DFT results

When Mn_Zr in Pb2ZrTiO6 (PZT 50/50) [R3m, #160] is calculated with r2SCAN with HSE06 band edges (remark: such peaks were too low in GaN; this method missed its lab check on levels), the emission maximum assuming radiative hole capture by a center of charge -1 is 0.82 eV. We ran r2SCAN with HSE06 band edges + a polaron self-interaction correction on In on La's site in cubic La2O3 [Ia-3] (on the 8a site with 6 O neighbours at a mean 2.45 Å) (remark: a charge may not be stable; such peaks were too low in GaN) and found that its Eem (radiative e⁻ capture, initial charge +1) is 3.01 eV. We ran r2SCAN with HSE06 band edges on Au_Mg in magnesium aluminum oxide spinel (remark: such peaks were too low in GaN; this method missed its lab check on levels) and found that its Eem (radiative e⁻ capture, initial charge 0) is 2.73 eV. When Sb_Ge in ordered GeSe0.25S0.75 [P-1, #2] (ordered-alloy cell, site 2i, S coordination number 3, mean interatomic distance to these S atoms 2.44 Å) is calculated with r2SCAN+rVV10 with HSE06 band edges (remark: such peaks were too low in GaN; this method missed its lab check on levels), the emission maximum assuming radiative hole capture by a center of charge -1 is 0.42 eV. We ran r2SCAN with HSE06 band edges on Rh on La's site in rhombohedral LaAlO3 [R-3c] (remark: such peaks were too low in GaN) and found that its Eem (radiative e⁻ capture, initial charge 0) is 1.39 eV. We ran r2SCAN+rVV10 with HSE06 band edges on Ta_Bi in rhombohedral bismuth(III) telluride (remark: a charge may not be stable; such peaks were too low in GaN; this method missed its lab check on levels) and found that its emission maximum assuming radiative hole capture by a center of charge +1 is 0.48 eV. When Mg_i in ordered In0.25Al0.75P [P-43m, #215] (ordered alloy) is calculated with r2SCAN with HSE06 band edges (remark: a lower state may be missing; the guest may have taken a host atom's site; such peaks were too low in GaN), the emission maximum assuming radiative hole capture by a center of charge 0 is 1.02 eV. When Ni on In's site in InAl3As4 [P-43m] (an ordered alloy) is calculated with r2SCAN with HSE06 band edges (remark: such peaks were too low in GaN; this method missed its lab check on levels), the Eem (radiative e⁻ capture, initial charge 0) is 1.14 eV. We ran r2SCAN with HSE06 band edges on Fe_i in ordered ZnSe0.25S0.75 [P-43m, #215] (ordered alloy) (remark: a lower state may be missing; such peaks were too low in GaN) and found that its Eem (radiative e⁻ capture, initial charge +2) is 1.48 eV. When Cr on Mg's site in MgZn3Se4 [P-43m] (an ordered alloy) is calculated with r2SCAN with HSE06 band edges (remark: such peaks were too low in GaN; this method missed its lab check on levels), the Eem (radiative e⁻ capture, initial charge +1) is 1.37 eV. We ran r2SCAN with HSE06 band edges on Pd_i in Al7BN8 [Cm, #8] (ordered alloy) (remark: a lower state may be missing; such peaks were too low in GaN) and found that its Eem (radiative e⁻ capture, initial charge +1) is 2.68 eV. We ran r2SCAN+rVV10 with HSE06 band edges on Au_i in 2H-molybdenum ditelluride [P63/mmc, #194] (remark: a lower state may be missing; a charge may not be stable; such peaks were too low in GaN) and found that its emission maximum assuming radiative hole capture by a center of charge 0 is 0.77 eV. We ran r2SCAN with HSE06 band edges on vanadium replacing gallium in luzonite Ga0.75Al0.25As [P-43m, #215] (ordered alloy) (remark: such peaks were too low in GaN; this method missed its lab check on levels) and found that its emission maximum assuming radiative hole capture by a center of charge -1 is 1.31 eV. When Sn_Se in ordered Mg0.5Zn0.5Se [P-4m2, #115] (ordered alloy) is calculated with r2SCAN+rVV10 with HSE06 band edges (remark: such peaks were too low in GaN), the Eem (radiative e⁻ capture, initial charge +1) is 1.10 eV. We ran r2SCAN with HSE06 band edges on Rh on Dy's site in cubic Dy2O3 (on the 8a site with 6 O neighbours at a mean 2.28 Å) (remark: such peaks were too low in GaN) and found that its Eem (radiative e⁻ capture, initial charge +1) is 2.73 eV. We ran r2SCAN with HSE06 band edges + a polaron self-interaction correction on Cd_Si in Si2CN4 (silicon carbodiimide nitride) [Aea2, #41] (remark: such peaks were too low in GaN) and found that its Eem (radiative e⁻ capture, initial charge -1) is 2.81 eV. We ran r2SCAN+rVV10 with HSE06 band edges on Ni_i in stibnite antimony(III) sulfide [Pnma, #62] (remark: a lower state may be missing; such peaks were too low in GaN) and found that its emission maximum assuming radiative hole capture by a center of charge 0 is 0.68 eV. We ran r2SCAN with HSE06 band edges on Ta_i in ordered In0.5Al0.5P [P-4m2, #115] (remark: a lower state may be missing; such peaks were too low in GaN) and found that its Eem (radiative e⁻ capture, initial charge +2) is 1.01 eV. We ran r2SCAN with HSE06 band edges on Pd_Zr in zircon-type ZrSiO4 (remark: such peaks were too low in GaN) and found that its Eem (radiative e⁻ capture, initial charge -1) is 2.23 eV.